r²SCAN gives tetragonal S2 Te1 Zn3 in I-4m2, no. 119 (-4.5% (001) biaxial strain) a lowest ω_opt(Γ) (< 0 if imaginary) of 58.48 cm⁻¹.
rigid-ion Morse (force field) gives orthorhombic Mg1 O4 Si1 Zn1 in Imma, no. 74 a lowest ω_opt(Γ) (< 0 if imaginary) of 154.3 cm⁻¹.
PBE+D3(BJ) gives trigonal Br1 I1 Mg1 in P3m1, no. 156 (-1.6% strain applied along the [11-20] axis) a lowest ω_opt(Γ) (< 0 if imaginary) of 78.03 cm⁻¹.
r²SCAN predicts that zinc-blende InAs in F-43m (-1% uniaxial strain along [111]) has a lowest ω_opt(Γ) (< 0 if imaginary) of 211.0 cm⁻¹.